First-principles data

CaBa₂SeO₆ in Fm-3m, #225, (111) facet / r2SCAN meta-GGA / γ_surf: 1.2 J m⁻²
Pr₁₀Ge₆O₂₇ in P1, #1, (10-1) facet / r2SCAN meta-GGA / γ_surf: 1.2 J m⁻²
NbTa₁₅CuAg₁₅O₄₈ in P1, #1, (011) facet / r2SCAN meta-GGA / γ_surf: 1.1 J m⁻²
Zr₃N₂ (zirconium nitride) in R-3c, #167, (11-26) facet / r2SCAN meta-GGA / γ_surf: 2.2 J m⁻²
Au₂SiSe₃ in Cc, #9, (100) facet / DFT (PBEsol) / γ_surf: 0.2 J m⁻²
AlNb₄N₅ (aluminum niobium nitride) in P6₃/mmc, #194, (10-11) facet / r2SCAN meta-GGA / γ_surf: 2.8 J m⁻²
SrCu₆In₆ intermetallic in Immm, #71, (031) facet / r2SCAN meta-GGA / γ_surf: 0.9 J m⁻²
Mn₂Ta₂SiP in Pmc2₁, #26, (121) facet / r2SCAN+rVV10 / γ_surf: 2.5 J m⁻²
Mg₂VF₆ (magnesium vanadium fluoride) in P4₂/mnm, #136, (100) facet / r2SCAN+U / γ_surf: 0.9 J m⁻²
Li₃DyAs₂ (lithium dysprosium arsenide) in P-3m1, #164, (01-13) facet / r2SCAN meta-GGA / γ_surf: 0.8 J m⁻²
ScSn₂ intermetallic in P6₂22, #180, (10-10) facet / r2SCAN meta-GGA / γ_surf: 0.8 J m⁻²
BiLiTeSe in R3m, #160, (10-14) facet / r2SCAN+rVV10 / γ_surf: 0.4 J m⁻²
keatite silica, (101) facet / r2SCAN meta-GGA / γ_surf: 1.7 J m⁻² [experimental value: SiO2 (amorphous, fused silica): mean surface energy 0.3 J/m² (approximate, solid-vapour)]
AgSbS in Pnma, #62, (100) facet / r2SCAN+rVV10 / γ_surf: 0.4 J m⁻²
Li₉Co₈Al₁₉ intermetallic in P-31m, #162, (11-23) facet, no spin / r2SCAN meta-GGA / γ_surf: 1.4 J m⁻²
KTh2Te2Se in P-3m1, (0001) surface / DFT (PBEsol) / γ_surf: 0.4 J m⁻²